Computed values

## GaRh$_2$O$_6$ [P4$_2$/mnm, #136]
DFT (r2SCAN) results
number of electrons in occupied 2p states per O atom: 4.8
occupied O 2p band center relative to the Fermi level: -3.76 eV

## Cs$_2$AgHgBr$_5$ [Cmc2$_1$, #36]
r2SCAN+rVV10 results
formation energy relative to the convex hull: 33 meV per atom
cohesive energy: 2.61 eV per atom
density: 5.00 g/cm³
E$_{form}$ (SOC): -1.178 eV per atom

## ScMgNiPt [F-43m, #216]
DFT (r2SCAN) results
B$_0$: 125 GPa

## Tl$_2$UO$_2$F$_4$ [C2/m, #12]
r2SCAN+rVV10 results
electron effective mass for density of states calculations: 24 m₀
electron effective density of states (Nc) at 300 K: 3e+21 cm^-3
splitting between the lowest and second-lowest conduction bands: 0.29 eV
effective mass of a hole (m*$_h$): 1.9 m₀
hole density-of-states effective mass: 2.1 m₀
effective DOS N$_v$ (T = 300 K): 7.4e+19 cm^-3

## LaYCuAg [F-43m]
DFT (r2SCAN) results
La 5d partial density of states at the Fermi level per eV per La atom: 0.87
La 4f partial density of states at the Fermi level per eV per La atom: 0.11
Y 4d partial density of states at the Fermi level per eV per Y atom: 0.84
Cu 3d partial density of states at the Fermi level per eV per Cu atom: 0.096
Ag 4d partial density of states at the Fermi level per eV per Ag atom: 0.064

## Na$_6$CdO$_4$ [P4$_2$/nmc, #137]
DFT (r2SCAN) results
in-plane (ab) hole effective mass: 8.7 m₀
hole effective mass along the c axis: 16 m₀

## RaRh$_4$O$_8$ [R-3m, #166]
DFT (r2SCAN) results
total DOS at the Fermi energy calculated with SOC: 0.50 per eV per atom

## MoNiB [Pnma, #62]
DFT (r2SCAN) results
Ni quadrupolar coupling constant C$_Q$ (absolute value): 9.91 MHz
highest Ni NQR frequency: 5.06 MHz
principal component of the electric field gradient at the boron site: 0.31 ×10²¹ V/m²
(V$_{xx}$ − V$_{yy}$)/V$_{zz}$ at the B site: 0.46
B quadrupolar coupling constant C$_Q$ (absolute value): 0.304 MHz
highest B NQR frequency: 0.157 MHz